DFT results

GST427 (space group R-3m), Vac_Te (q = 0) center (site 2 of 4), 52-atom cell, from the pure elements / LDA (remark: doubtful: it includes the strain energy of another functional's geometry) / formation energy: 1.64 eV
MgPtPd4 (space group Cmmm), neutral B interstitial, 36-atom cell, from the pure elements / r2SCAN+D3(BJ)-ATM (remark: doubtful: it includes the strain energy of another functional's geometry) / formation energy: -1.09 eV
Mg4In3Ga2 (space group C2/m), In_Mg (q = 0) center (next to 1 Ga, 7 In and 4 Mg), 36-atom cell, from the pure elements / r²SCAN / formation energy: 0.31 eV
Ti5In3 (space group Cmmm), neutral In vacancy (next to 2 In and 10 Ti), 32-atom cell, In-rich / MACE-MPA-0 (machine-learned potential) / formation energy: 2.55 eV
CoTeI, Te_I (q = 0) center in a sheet, 36-atom cell, from the pure elements / r²SCAN / formation energy: 0.69 eV
CaTlTeI (space group R3m), neutral Ca vacancy, 28-atom cell, from the pure elements / HSE06 (remark: doubtful: it includes the strain energy of another functional's geometry) / formation energy: 5.60 eV
FrTl2Cl3 (space group I4/mmm), Tl_Fr (q = 0) center, 30-atom cell, from the pure elements / SOGGA / formation energy: 1.74 eV
Mg2Zn3SSe4 (space group R3m), Vac_Mg (q = 0) center (site 2 of 2), 40-atom cell, from the pure elements / r2SCAN+D3(BJ) / formation energy: 5.30 eV
Fr2PtH4 (space group I4/mmm), Vac_Pt (q = 0) center, 28-atom cell, from the pure elements / HSE06 (remark: doubtful: it includes the strain energy of another functional's geometry) / formation energy: 5.42 eV
HfTaS2Te2 (space group P3m1), neutral Te vacancy (next to 3 Ta), 24-atom cell, from the pure elements / rMS-RPBEl (remark: doubtful: it includes the strain energy of another functional's geometry) / formation energy: 1.23 eV
La4SnSbSe2 (space group P2/m), Vac_Sb (q = 0) center, 32-atom cell, from the pure elements / SevenNet-l3i5 (machine-learned potential) / formation energy: 3.25 eV
RbPt2Se3 (space group R-3m), Vac_Rb (q = 0) center, 24-atom cell, from the pure elements / LDA (remark: doubtful: it includes the strain energy of another functional's geometry) / formation energy: 3.09 eV